* SrSnSeS (space group Pmm2), gap: own, wavelength: 589, thickness: 500: r2SCAN theoretical Kane energy at the minimum direct band gap 1.69 eV
* Ba2CaNbO5(OH) (space group Cm): an optimally tuned hybrid with spin-orbit coupling theoretical band gap Eg 5.75 eV
* Ni2H3 (space group P-3m1): r2SCAN theoretical band gap Eg 0.00 eV
* KNO (space group C2/m): r²SCAN, of the electrons alone, at long wavelengths real part of the refractive index 1.589, double refraction 0.312
* Be2ThSe4 (space group Cccm), temperature: 300, grain: 50: Boltzmann equation in r²SCAN isotropic average of the lattice thermal conductivity tensor at room temperature (Boltzmann transport, r2SCAN meta-GGA) 4.43 W/mK, lattice contribution to the thermal conductivity κ_lat (300 K, 50 nm grains, r2SCAN) 2.3 W/mK
* SrCu2Si (space group R-3m): r2SCAN intermediate principal plasma energy normalized to the largest 1
* KIr2As2 (space group I4/mmm): r²SCAN+rVV10 net magnetic moment μ 0.00 μ_B/atom
* TbAgTe2 (space group P-42_1m), temperature: 300: r2SCAN r2SCAN Boltzmann-transport lattice thermal conductivity κl along the best-conducting direction at room temperature 1.00 W/mK, average LTC at room temperature excluding isotope scattering, from r2SCAN Boltzmann transport calculations 0.99 W/mK, four-phonon (4ph) share of scattering among the phonons responsible for heat transport at room temperature from the Peierls–Boltzmann equation in r2SCAN 12 %, phonon mean free path at which the normalized cumulative κL reaches 0.5 (BTE with r2SCAN, T = 300 K) 25.3 nm
* CuW2N3 (space group P6_3/mmc): r2SCAN net magnetic moment μ 0.00 μ_B/atom
* Tl2MnVBr6 (space group P2_1/c): r²SCAN+U+rVV10 formation energy per atom -1.10 eV atom⁻¹
* NaI2O4F3 (space group C2/m): r2SCAN average volume per atom 15.0 Å³/atom
* LiAuI4 (space group P2_1/c): r²SCAN+D4 formation energy per atom -0.51 eV atom⁻¹
* Cs2BeMnCl6 (space group Fm-3m): time-dependent LDA position of the main maximum of −Im(1/ε) in TD-DFT 22.9 eV
* Ac3In (space group Pm-3m): PBEsol mass density 9.17 g/cc, DOS at the Fermi level 1.39 per eV per atom
* BaI2 (space group P-3m1): r²SCAN+rVV10 theoretical smallest valence-to-conduction band separation at the same k-point 4.40 eV
* La5Ru3Al2 (space group I2_13): r2SCAN net magnetic moment μ 0.00 μ_B/atom